DFT-r2SCAN run on tetragonal RuPt₃ (P4/nmm), at 10 GPa finished: change in volume = -3.173 %
DFT-r2SCAN run on Mo2V2C3 (R3m), at 12 GPa finished: change in volume = -3.700 %
DFT-PBEsol run on tetragonal YFeB (P4/nmm), at 4 GPa finished: change in volume = -5.216 %
DFT-HSE06 run on tetragonal Sr₂OTe (P4/nmm), at 4 GPa finished: change in volume = -7.032 %
DFT-r2SCAN run on tetragonal CrPd₅Te (P4/mmm), at 16 GPa finished: change in volume = -8.468 %
DFT-r2SCAN run on rhombohedral Y₄N₃ (R3̄m), at 8 GPa finished: change in volume = -5.950 %
HSE06+D3 run on rhombohedral C₃H₁₂AlN (R3m), at 2 GPa (remark: doubtful: two programs disagree under rVV10) finished: change in volume = -12.91 %
DFT-r2SCAN run on trigonal In₆N₄PAs (P3m1), at 6 GPa finished: change in volume = -5.277 %
rev-vdW-DF2 run on trigonal Ce₂GeCl₂ (P3̄m1), at 4 GPa finished: change in volume = -10.05 %
DFT-r2SCAN run on tetragonal Ti₄N₃ (I4/mmm), at 7.5 GPa finished: change in volume = -2.851 %
DFT-r2SCAN run on tetragonal CeIrAl₄Ga₂ (P4/mmm), at 1.5 GPa finished: change in volume = -1.352 %
r2SCAN+D3(BJ) run on tetragonal C₄H₈I₄Sn (P4̄2₁c), at 4.5 GPa finished: change in volume = -18.45 %
r2SCAN+D3(BJ) run on rhombohedral Bi₂SbGaS₆ (R3m), at 3 GPa finished: change in volume = -6.486 %
DFT-r2SCAN run on rhombohedral Ti₂VMo₂ (R3̄m), at 6 GPa finished: change in volume = -3.179 %
DFT-r2SCAN run on Co2B (I4/mcm), at 7.5 GPa finished: change in volume = -2.525 %
DFT-r2SCAN run on tetragonal PtNi₂Ga (I4̄m2), at 10 GPa finished: change in volume = -4.120 %